Compound; Space group; Case; Functional; Result; experiment
π-SnSe; P213; -; r2SCAN meta-GGA; "crystallographic density Dx 5.73 g/cm³; decomposition energy ΔEd (compound minus competing phases) 22 meV per atom; atomization energy per atom 3.33 eV atom⁻¹"; SnSe (Pnma): density 6.13 g/cm³, cohesive energy 619 kJ/mol (heats of formation)
TlSnF6; R-3; -; r2SCAN meta-GGA; bulk elastic modulus 15 GPa; -
2H-MoTe2; P63/mmc; -; Meep, on r2SCAN+rVV10 with the gap of HSE06; "polarization extinction ratio (PER) of the wire grid at 365 nm 35.7 dB; 365 nm transmittance as a wire-grid polarizer 62 %"; -
BaNi3P8; Cmcm; -; r2SCAN meta-GGA; formation enthalpy -0.48 eV atom⁻¹; -
Pd₃SnO₈; P2/m; -; r2SCAN meta-GGA; cell volume per atom 11.7 Å³/atom; -
CoFe₃Rh₈O₁₆; P4̄m2; gap: HSE06, wavelength: 496, thickness: 200; r2SCAN+U with independent particles and HSE06's gap; "polarization-dependent absorption edge shift 0.05 eV; absorption coefficient at 496 nm 10.33 per μm; maximum theoretical power conversion efficiency (PCE) of a solar absorber layer 200 nm thick 18.9 %; IPA optical dielectric constant 6.93"; -
La₆TiRu₂N₉; Immm; (031) facet; r2SCAN meta-GGA; γ_surf 1.34 J/m^2; -
ZrGeAs; P4/nmm; -; r2SCAN meta-GGA; cell volume per atom 18.9 Å³/atom; -
WMoS8; Amm2; carriers: holes; HSE06 with spin-orbit coupling where it matters, at 300 K; HSE06 hole DOS mass 1.36 m_0; -
Lu₂Hf₅N₈; I4/mmm; -; r2SCAN meta-GGA; cell volume per atom 12.6 Å³/atom; -
Sc₂ZnAl; Fm3̄m; (211) facet; r2SCAN+rVV10; γ_surf 1.71 J/m^2; -
NbPtGe; Pnma; (012) facet; r2SCAN meta-GGA; work function Φ 4.52 eV; -